DFT results

According to vdW-DF3-opt1, AgScTe2 [I-42d] has an atomic volume of 33.2 Å³ per atom.

According to r2SCAN meta-GGA, AlNi2Ta [P4/mmm] has an E_form of -0.43 eV atom⁻¹.

According to r2SCAN meta-GGA, AgO3Se [P21/m] (same cell size and shape as AgTeO3) has a calculated energy band gap of 0.89 eV.

At the r2SCAN meta-GGA level, BaMn4P4Y [P4/mmm] (remark: doubtful) shows a bulk modulus B0 of 102 GPa.

At the r2SCAN+D3(BJ) level, C10H10F6IN2P [C2/m] (ε_biax = -0.5% in the (100) plane) (remark: doubtful) shows a directionally averaged hole effective mass (harmonic mean) of 1.678 mₑ.

At the optB86b-vdW level, Ni2Si [Fm-3m] (remark: without LO-TO splitting) shows a top zone-centre optical mode of 393 cm⁻¹.

At the OFR2 level, InPt3Sc4 [R-3m] shows an electronic DOS in a window of about ±0.2 eV centered on the Fermi energy of 0.583 states/eV per atom.

At the GFN1-xTB (tight binding) level, zinc-blende SiGe [F-43m] shows a Vickers hardness predicted by an empirical model of 5.941 GPa, a polycrystalline longitudinal sound velocity of 5.971 km/s, a S-wave velocity of the polycrystalline material of 3.299 km/s and a θD from the mean sound velocity of 384.1 K.

At the HSE06 hybrid DFT level, Br2Cl2In2Pb [C2/m] (ε_biax = +1.2% in the (001) plane) shows a calculated direct gap Eg,dir of 2.360 eV.

According to HSE06 hybrid DFT, Ga2Al2NP3 [Cm] has a calculated energy band gap of 1.05 eV.

At the HSE06 hybrid DFT level, AlAu2FeO4 [R-3m] shows an E_form of -1.48 eV atom⁻¹.

According to r2SCAN meta-GGA, Cu2SnSiP4 [Ama2] (remark: doubtful: the average over energy may be far from the value at the Fermi level itself, and can even change the other way) has an electronic DOS in a window of about ±0.4 eV centered on the Fermi energy of 0.327 states/eV per atom.